Relaxed structures from a DFT study of the reaction F* + H* → HF(g) (recombinative desorption) at two neighbouring top atoms (Si-F and Ge-H) on otherwise H-covered Si(111)

They can include metastable forms and reference structures, such as a clean host or a free molecule. Learned potentials proposed many of the starting structures, and made any amorphous part.

A slab (FGeH17Si71), relaxed in r2SCAN+rVV10 with the first 27 atoms held:
90
Lattice="11.5311 0 0 -5.7655 9.9862 0 0 0 27.5" pbc="T T F"
H 0 0 6
H 3.844 0 6
H 7.687 0 6
H -1.922 3.329 6
H 1.922 3.329 6
H 5.765 3.329 6
H -3.844 6.657 6
H 0 6.657 6
H 3.844 6.657 6
Si 0 0 7.49
Si 3.844 0 7.49
Si 7.687 0 7.49
Si -1.922 3.329 7.49
Si 1.922 3.329 7.49
Si 5.765 3.329 7.49
Si -3.844 6.657 7.49
Si 0 6.657 7.49
Si 3.844 6.657 7.49
Si 0 2.219 8.275
Si 3.844 2.219 8.275
Si 7.687 2.219 8.275
Si -1.922 5.548 8.275
Si 1.922 5.548 8.275
Si 5.766 5.548 8.275
Si -3.844 8.877 8.275
Si 0 8.877 8.275
Si 3.844 8.877 8.275
Si 0 2.218 10.624
Si 3.844 2.218 10.624
Si 7.688 2.219 10.624
Si -1.921 5.548 10.624
Si 1.922 5.548 10.624
Si 5.766 5.548 10.623
Si -3.843 8.877 10.624
Si 0 8.877 10.624
Si 3.844 8.877 10.624
Si 1.923 1.109 11.412
Si 5.766 1.109 11.41
Si 9.61 1.109 11.412
Si 0.001 4.437 11.411
Si 3.845 4.438 11.407
Si 7.688 4.438 11.409
Si -1.921 7.767 11.41
Si 1.923 7.767 11.409
Si 5.766 7.766 11.408
Si 1.923 1.107 13.766
Si 5.767 1.108 13.763
Si 9.611 1.108 13.766
Si 0 4.436 13.764
Si 3.847 4.437 13.759
Si 7.688 4.438 13.761
Si -1.921 7.766 13.763
Si 1.923 7.767 13.762
Si 5.768 7.766 13.76
Si 1.926 3.33 14.545
Si 5.768 3.327 14.549
Si -3.842 6.656 14.55
Si 0.003 6.655 14.545
Si 3.844 6.655 14.543
Si 9.608 3.328 14.551
Si -5.764 9.983 14.552
Si -1.919 9.985 14.551
Si 1.924 9.985 14.551
Si 1.946 3.331 16.897
Si 5.768 3.327 16.9
Si 9.588 3.34 16.9
Si -3.842 6.655 16.902
Si -0.004 6.658 16.898
Si 3.853 6.659 16.897
Si -1.92 9.984 16.904
Si 1.925 9.984 16.904
Si 5.768 9.959 16.901
Si 1.928 5.551 17.64
Ge 0 2.216 17.689
Si 3.855 2.216 17.666
Si 7.684 2.217 17.666
Si -1.925 5.55 17.667
Si 5.77 5.544 17.666
Si -3.838 8.869 17.667
Si 0.003 8.875 17.666
Si 3.844 8.871 17.668
H 0.001 2.214 19.226
H 3.852 2.216 19.161
H 7.685 2.22 19.161
H -1.924 5.549 19.162
H 5.77 5.546 19.16
H -3.84 8.869 19.162
H 0 8.873 19.161
H 3.848 8.869 19.163
F 1.925 5.55 19.258
